DFT results

OsAgCa2O6 [R3] by r²SCAN → average spin moment per Os atom including induced moments 0.99 μ_B
Sn2Ba3Ge2 [Immm] by r²SCAN → real part of the dielectric function at 633 nm 8.9, dielectric loss factor ε″ at 633 nm wavelength 8.6